HSE06 hybrid DFT gives W$_{2}$TiMoTe$_{8}$ [No. 25] a DOS within ~0.4 eV of E$_{F}$ of 0.295 states/eV per atom.

rev-vdW-DF2+U gives Mo$_{3}$VS$_{6}$Se$_{2}$ [No. 156] a DOS within ~0.4 eV of E$_{F}$ of 0.112 states/eV per atom, a spin polarisation in the vicinity of the Fermi level of 5.23 % and a largest local spin magnetic moment μ$_{spin}$ of 1.181 μB.

r²SCAN+SOC predicts that a neutral C$_{i}$ center in CaLa$_{4}$Se$_{5}$ [No. 87] (supercell of 30 atoms) has a DOS within ~0.4 eV of E$_{F}$ of 0.416 states/eV per atom.

optB88-vdW gives a neutral B$_{i}$ center in Ta$_{2}$CN [No. 187] (supercell of 32 atoms) a DOS within ~0.4 eV of E$_{F}$ of 0.389 states/eV per atom.

DFT (PBEsol) gives a neutral v$_{Nb}$ center (next to 12 Fe and 4 Nb) in Nb$_{3}$Fe$_{7}$CoAl [No. 156] (supercell of 36 atoms) (remark: not the ground state) a DOS within ~0.4 eV of E$_{F}$ of 1.151 states/eV per atom, a spin polarisation in the vicinity of the Fermi level of -1.35 % and a largest local spin magnetic moment μ$_{spin}$ of 1.548 μB.

DFT-LDA gives Ti24Al8C15P [P3m1] a DOS within ~0.4 eV of E$_{F}$ of 0.344 states/eV per atom.

SOGGA predicts that a W$_{Sc}$ center in ScGaAl [No. 187] (1/12 substitution) has a DOS within ~0.4 eV of E$_{F}$ of 0.377 states/eV per atom.

AM05 predicts that a neutral v$_{Sn}$ center (4-fold site) in Co$_{3}$Sn$_{7}$ [No. 229] (supercell of 40 atoms) has a DOS within ~0.4 eV of E$_{F}$ of 0.480 states/eV per atom.

r2SCAN meta-GGA predicts that a neutral v$_{Fe}$ center in MnZnFe$_{4}$O$_{8}$ [No. 216] (supercell of 28 atoms) has a DOS within ~0.4 eV of E$_{F}$ of 0.242 states/eV per atom, a spin polarisation in the vicinity of the Fermi level of 92.08 %, a cell spin magnetic moment of 42 μB and a largest local spin magnetic moment μ$_{spin}$ of 4.072 μB.

r²SCAN+SOC gives a Cu$_{Au}$ center in Ta$_{4}$AuSiC$_{2}$ [No. 187] (1/4 substitution) a DOS within ~0.4 eV of E$_{F}$ of 0.407 states/eV per atom.

DFT (PBEsol) predicts that a neutral Ga$_{Pt}$ center (site 3 of 5) in Pt$_{12}$GaSn$_{3}$ [No. 123] (supercell of 32 atoms) has a DOS within ~0.4 eV of E$_{F}$ of 0.370 states/eV per atom.

WC gives an Au$_{Zn}$ center in ScPd$_{2}$Zn$_{3}$ [No. 191] (1/18 substitution) a DOS within ~0.4 eV of E$_{F}$ of 0.537 states/eV per atom.